We ran PBEsol at r²SCAN's lattice on the B_Si-Cu_i associate in quartz (SiO2) (P3_221, trigonal) (charge +1, C1 symmetry, local vibrational mode: the 3rd highest of 3, in a phonon gap) (remark: its lab check passed, but had no case like this) and found that its harmonic wavenumber is 918 cm⁻¹.
We ran r2SCAN on the O_i-O_i associate in sapphire (Al2O3) (charge 0, C2 symmetry, local vibrational mode: the 2nd highest of 4 found about its light atoms, shared by the defect's O and O) (remark: its lab check passed, but had no case like this; the structure may be metastable in r2SCAN) and found that its harmonic wavenumber is 1267 cm⁻¹ and its ω_harm (¹⁸O substituted for ¹⁶O at both defect O atoms) is 1232 cm⁻¹.
When the band of the antisymmetric deformation of CH3 bonded to C (mixed with the scissor of CH2 bonded to C and N; 7 modes per cell) at the reacting site after the step Si-H* + Hf(NEtMe)4 → Si-Hf(NEtMe)3* + HNEtMe on fully H-covered Si(111) surface (one terminal H per first-layer Si) (A_cell = 1.2 nm²) is calculated with PBEsol (remark: the product may have lower forms), the intensity-weighted mean harmonic frequency is 1407 cm⁻¹.